Calculated properties

TaNbW<sub>2</sub>Mo<sub>4</sub> (P2/m, #10) by PBEsol => volume 15.9 Å³ per atom
Bi<sub>8</sub>TeSe<sub>3</sub>S<sub>2</sub> (Pm, #6) by r2SCAN+D3(BJ) => energy of formation -0.30 eV per atom
MnCo<sub>5</sub>Ga<sub>6</sub> (Immm, #71), (001) surface plane, thickness t = 12.0 Å by r²SCAN => density of states within about 0.2 eV of the Fermi level 0.389 states/eV per atom, spin polarisation near the Fermi level 0.42 %, largest spin moment on one atom 3.517 μB
Co4Al3Si (R3) by HSE06 => calculated band gap 0.00 eV
Rb<sub>4</sub>IrO<sub>4</sub> (C2/m, #12), neutral native oxygen interstitial (O<sub>i</sub>), relative to the pure elements, supercell of 36 atoms by LDA (remark: doubtful: it includes the strain energy of another functional's geometry) => defect formation energy -1.25 eV
InGaS<sub>2</sub> (P2<sub>1</sub>/m, #11), (010) surface plane, thickness t = 5.5 Å by r2SCAN+rVV10 => surface energy 0.41 J/m²
Ta2NbC3 (P-3m1), (10-10) surface, 5.4 Å film by PBEsol => work function 4.31 eV
Si<sub>55</sub>PC<sub>8</sub> (Cm, #8) by GFN1-xTB (tight binding) => density of states within about 0.4 eV of the Fermi level 0.194 states/eV per atom